| compound | symmetry | system | theory | remark | result |
|---|---|---|---|---|---|
| SnRhTe | No. 14 | - | r2SCAN+rVV10 | doubtful: the gap is so narrow that the bands may be inverted | mean electron effective mass 0.35 m_e |
| NaMoTl2F6 | Fm-3m | Zn substituting for Tl, 1 in 8 | PBEsol | - | net spin moment of the cell 11 μB; largest spin moment on one atom 1.717 μB |
| BeGeN2 | Pna21 | (010) surface, 5.9 Å film | vdW-DF2 | - | electron affinity 3.99 eV |
| Zn2Sc | No. 194 | Cd_{Zn} center (6-fold site), 1-in-24 replacement | AM05 | doubtful: it includes the strain energy of another functional's geometry | substitution energy 0.37 eV |
| CaVO2 | C2/m | Nb substituting for V, 1 in 8 | SCAN+rVV10 | doubtful: the run may have ended in a false, metastable or unconverged electronic or spin state | calculated widest gap near the Fermi level 0.494 eV; calculated gap between filled and empty levels 0.494 eV |
| Cu3VZr2 | No. 166 | - | PBEsol+SOC | - | calculated band gap 0.00 eV |
| AlIn2Sc3 | No. 123 | neutral V_{Sc} center (next to 8 In and 4 Sc), vs. pure elements, 24 atoms/cell | LAK | doubtful: it includes the strain energy of another functional's geometry | formation energy 0.85 eV |
| GaCoRuTa | No. 216 | (110) facet, 8.5 Å thin film | HSE06 | - | density of states within about 0.2 eV of the Fermi level 0.265 states/eV per atom; spin polarisation near the Fermi level 41.08 %; largest spin moment on one atom 1.555 μB |
| SnZnSc | No. 62 | (100) facet, 13.3 Å thin film | HSE06 | - | work function 4.34 eV |
| Ti4Nb4Ir | I4/mmm | - | PBEsol | - | volume 16.4 Å³/atom |
| C3NH5Br | No. 2 | free-standing 2D crystal, 2-layer slab | rVV10 | - | electron affinity 3.17 eV |
| Ba2YOsO6 | Fm-3m | (110) surface, 8.8 Å film | HSE06 | not the ground state | density of states within about 0.2 eV of the Fermi level 0.181 states/eV per atom; spin polarisation near the Fermi level 47.97 %; largest spin moment on one atom 1.291 μB |
| Sc5SbSe4 | Immm | - | r²SCAN | - | density of states within about 0.2 eV of the Fermi level 0.560 states/eV per atom |
| Cr3WHf2 | No. 166 | neutral Cr_{Hf} center, simulation box of 24 atoms | r²SCAN | doubtful | density of states within about 0.4 eV of the Fermi level 0.680 states/eV per atom; net spin moment of the cell 0.074 μB; largest spin moment on one atom 3.017 μB; spin polarisation near the Fermi level 11.72 % |
| Ni4Cu3Al7 | Amm2 | Cd substituting for Cu (site 2 of 3), 16.7% Cd | HSE06 | - | density of states within about 0.4 eV of the Fermi level 0.207 states/eV per atom |
| Al4Cu2Co | No. 8 | (010) facet, 4.1 Å thin film | MACE-MPA-0 (machine-learned potential) | - | surface energy 1.50 J/m2 |